amorphous SiO2 surface with an OH density of 4.1 nm⁻², reaction O-H* + Ru(EtCp)2 → O-Ru(EtCp)* + EtCpH (Ru(EtCp)2 = bis(ethylcyclopentadienyl)ruthenium) at a full inhibitor layer of butanoic acid (bound by nPrCOOH + OH* → C4H7O2* + H2O; 3.4 per nm²), cell footprint 1.45 nm², gas pressure set to 10 Pa by transition-state theory on optB88-vdW//r2SCAN+rVV10 (remark: not checked against measurements; a higher saddle may lie on the way; one patch of a glass that a learned potential made; the slab has a lower form; with estimated vibrations) → Arrhenius activation energy of the surface reaction starting from the adsorbed state at 250 °C 3.93 eV, log10 of the rate constant from the adsorbed state in s⁻¹ at 250 °C -26.8, log10 of the backward rate constant (s⁻¹) at 250 °C -0.7, log10 γ (γ = reaction probability per collision) at 250 °C -34.9
amorphous HfO2 surface with an OH density of 6.7 nm⁻², reaction O-H* + Si(nPr)(OMe)3 → O-Si(nPr)(OMe)2* + MeOH (Si(nPr)(OMe)3 = trimethoxy(propyl)silane), cell footprint 1.19 nm², gas pressure set to 10 Pa by transition-state theory on HSE06-D3(BJ)//r2SCAN+rVV10 (remark: r2SCAN+rVV10 missed its lab check on sticking probabilities; one patch of a glass that a learned potential made) → Arrhenius activation energy of the surface reaction starting from the adsorbed state at 250 °C 0.72 eV, log10 of the rate constant from the adsorbed state in s⁻¹ at 250 °C 3.9, log10 γ (γ = reaction probability per collision) at 250 °C -2.2
AlN(0001) with 0.75 ML NH2 + 0.25 ML NH3 on the surface Al atoms, reaction N-H* + SiMe3(NMe2) → N-SiMe3* + HNMe2 (SiMe3(NMe2) = (dimethylamino)trimethylsilane), cell footprint 1.00 nm², gas pressure set to 10 Pa by transition-state theory on r2SCAN+rVV10 (remark: this method missed its lab check on sticking probabilities; a lower path may exist; the polar slab has an unscreened field) → Arrhenius activation energy of the surface reaction starting from the adsorbed state at 250 °C 2.72 eV, base-10 logarithm of the Arrhenius A factor for reaction from the adsorbed precursor state in s⁻¹ at 250 °C 10.0, log10 of the rate constant from the adsorbed state in s⁻¹ at 250 °C -16.2, log10 of the backward rate constant (s⁻¹) at 250 °C -8.2, log10 γ (γ = reaction probability per collision) at 250 °C -28.6
clean Cu(111), reaction AlMe2(OiPr) → AlMe(OiPr)* + Me* (AlMe2(OiPr) = isopropoxodimethylaluminium) at a full inhibitor layer of acetylacetone (enol) (bound by Hacac → C5H7O2* + ½ H2; 2.7 per nm²), less one molecule per cell,, cell footprint 1.48 nm², gas pressure set to 10 Pa by transition-state theory on optB88-vdW//r2SCAN+rVV10 (remark: not checked against measurements; a lower path may exist; from a constrained structure, not a true saddle; the inhibitors move aside, over an unknown barrier; with estimated vibrations) → Arrhenius activation energy of the surface reaction starting from the adsorbed state at 250 °C 1.12 eV, log10 of the rate constant from the adsorbed state in s⁻¹ at 250 °C 2.3, log10 of the backward rate constant (s⁻¹) at 250 °C 10.6, log10 of the site-normalised forward rate (s⁻¹) at 250 °C, reverse step neglected 2.3
amorphous TiO2 with 4.1 OH per nm², reaction [C5H7O2]* + Ru(tmm)(CO)3 → [C5H7O2]Ru(tmm)(CO)2* + CO (Ru(tmm)(CO)3 = tricarbonyl(trimethylenemethane)ruthenium) at a full inhibitor layer of acetylacetone (enol) (bound by Hacac + OH* → C5H7O2* + H2O; 2.0 per nm²), 1.46 nm² cell, gas at 10 Pa by transition-state theory on r2SCAN+rVV10 (remark: not checked against measurements; one patch of a glass that a learned potential made; with estimated vibrations) → Arrhenius activation energy of the surface reaction starting from the adsorbed state at 250 °C 1.86 eV, base-10 logarithm of the Arrhenius A factor for reaction from the adsorbed precursor state in s⁻¹ at 250 °C 12.7, log10 of the rate constant from the adsorbed state in s⁻¹ at 250 °C -5.2, log10 of the backward rate constant (s⁻¹) at 250 °C 9.4, kB T² d ln k_des/dT for the gaseous product at 250 °C 0.19 eV, lg(A/s⁻¹), desorption of the gaseous product, T = 250 °C 12.6
clean TiN (100) facet, reaction Ta(NMe2)5 → Ta(NMe2)4* + NMe2* (Ta(NMe2)5 = pentakis(dimethylamido)tantalum), cell footprint 1.16 nm², gas pressure set to 10 Pa by transition-state theory on optB88-vdW//r2SCAN+rVV10 (remark: r2SCAN+rVV10 missed its lab check on sticking probabilities; crowded by its periodic images) → Arrhenius activation energy of the surface reaction starting from the adsorbed state at 250 °C 1.09 eV, log10 of the rate constant from the adsorbed state in s⁻¹ at 250 °C 4.3, log10 of the backward rate constant (s⁻¹) at 250 °C 4.1, log10 of the site-normalised forward rate (s⁻¹) at 250 °C, reverse step neglected 0.8
m-ZrO2(-111) hydroxylated with 4.5 bridging OH nm⁻², reaction Ru(dmbd)(CO)3 → RuC9H10O3* (in which its C bonds to the surface's O; Ru(dmbd)(CO)3 = tricarbonyl(2,3-dimethylbutadiene)ruthenium), cell footprint 1.33 nm², gas pressure set to 10 Pa by transition-state theory on r2SCAN+rVV10 (remark: this method missed its lab check on sticking probabilities; with estimated vibrations) → Arrhenius activation energy of the surface reaction starting from the adsorbed state at 250 °C 0.85 eV, base-10 logarithm of the Arrhenius A factor for reaction from the adsorbed precursor state in s⁻¹ at 250 °C 10.7, log10 of the rate constant from the adsorbed state in s⁻¹ at 250 °C 2.6, log10 of the backward rate constant (s⁻¹) at 250 °C 5.4, log10 of the site-normalised forward rate (s⁻¹) at 250 °C, reverse step neglected -3.2
β-Si3N4(0001) slab carrying 6.0 OH and 6.0 NH surface groups per nm², reaction O-H* + Hf(MeCp)2Me(OMe) → O-Hf(MeCp)2(OMe)* + CH4 (Hf(MeCp)2Me(OMe) = methoxo(methyl)bis(methylcyclopentadienyl)hafnium), cell footprint 1.50 nm², gas pressure set to 10 Pa by transition-state theory on ωB97M-V//r2SCAN+rVV10 (remark: r2SCAN+rVV10 missed its lab check on sticking probabilities; a lower path may exist; the slab has a lower form; with estimated vibrations) → Arrhenius activation energy of the surface reaction starting from the adsorbed state at 250 °C 0.98 eV, log10 of the rate constant from the adsorbed state in s⁻¹ at 250 °C 4.7, log10 of the backward rate constant (s⁻¹) at 250 °C -11.3, log10 γ (γ = reaction probability per collision) at 250 °C -4.4
clean Ru(0001), reaction Ru(EtCp)2 → C14H17Ru* + H* (by C-H scission; Ru(EtCp)2 = bis(ethylcyclopentadienyl)ruthenium) at a full inhibitor layer of iodoethane (bound by EtI → C2H4* + I* + ½ H2; 2.5 per nm²), cell footprint 1.57 nm², gas pressure set to 10 Pa by transition-state theory on optB88-vdW//r2SCAN+rVV10 (remark: not checked against measurements; the inhibitors move aside, over an unknown barrier; with estimated vibrations) → Arrhenius activation energy of the surface reaction starting from the adsorbed state at 250 °C 1.18 eV, log10 of the rate constant from the adsorbed state in s⁻¹ at 250 °C 1.5, log10 of the backward rate constant (s⁻¹) at 250 °C 8.8, log10 γ (γ = reaction probability per collision) at 250 °C -7.7
clean W(110), reaction [C4H11O3Si]H* + HfCl4 → [C4H11O3Si]HfCl3* + HCl at a full inhibitor layer of butyltrihydroxysilane (bound by Si(nBu)(OH)3 → SiC4H11O3* + ½ H2; 5.4 per nm²), cell footprint 1.48 nm², gas pressure set to 10 Pa by transition-state theory on optB88-vdW//r2SCAN+rVV10 (remark: not checked against measurements; from a constrained structure, not a true saddle; with estimated vibrations) → Arrhenius activation energy of the surface reaction starting from the adsorbed state at 250 °C 1.74 eV, log10 of the rate constant from the adsorbed state in s⁻¹ at 250 °C -5.5, log10 γ (γ = reaction probability per collision) at 250 °C -17.9
amorphous Al2O3 surface with an OH density of 7.2 nm⁻², reaction [C6H6N]* + Mo(MeCp)(CO)2(NO) → [C6H6N]Mo(MeCp)(CO)(NO)* + CO (Mo(MeCp)(CO)2(NO) = dicarbonyl(methylcyclopentadienyl)(nitrosyl)molybdenum) at a full inhibitor layer of aniline (bound by aniline + OH* → C6H6N* + H2O; 4.5 per nm²), cell footprint 1.11 nm², gas pressure set to 10 Pa by transition-state theory on optB88-vdW//r2SCAN+rVV10 (remark: not checked against measurements; from a constrained structure, not a true saddle; one patch of a glass that a learned potential made; the slab has a lower form; with estimated vibrations) → Arrhenius activation energy of the surface reaction starting from the adsorbed state at 250 °C 4.80 eV, log10 of the rate constant from the adsorbed state in s⁻¹ at 250 °C -34.9, log10 γ (γ = reaction probability per collision) at 250 °C -46.5
amorphous MoO3 slab with a surface OH density of 4.1 per nm², modeling the native oxide on molybdenum, reaction [C4H9O3P]H* + MoO2Cl2 → [C4H9O3P]MoO2Cl* + HCl at a full inhibitor layer of butylphosphonic acid (bound by BuPO3H2 + OH* → PC4H10O3* + H2O; 3.4 per nm²), cell footprint 1.46 nm², gas pressure set to 10 Pa by transition-state theory on HSE06-D3(BJ)//r2SCAN+rVV10 (remark: not checked against measurements; from a constrained structure, not a true saddle; one patch of a glass that a learned potential made; with estimated vibrations) → Arrhenius activation energy of the surface reaction starting from the adsorbed state at 400 °C 0.44 eV, log10 of the rate constant from the adsorbed state in s⁻¹ at 400 °C 9.9, log10 γ (γ = reaction probability per collision) at 400 °C -3.1
clean Co(0001), reaction Hf(NMe2)4 → C8H23HfN4* + H* (by C-H scission; Hf(NMe2)4 = tetrakis(dimethylamido)hafnium) at a full inhibitor layer of acetic acid (bound by AcOH → C2H3O2* + ½ H2; 6.8 per nm²), cell footprint 1.47 nm², gas pressure set to 10 Pa by transition-state theory on optB88-vdW//r2SCAN+rVV10 (remark: not checked against measurements; the inhibitors move aside, over an unknown barrier; with estimated vibrations) → Arrhenius activation energy of the surface reaction starting from the adsorbed state at 250 °C 1.88 eV, log10 of the rate constant from the adsorbed state in s⁻¹ at 250 °C -8.2, log10 γ (γ = reaction probability per collision) at 250 °C -20.5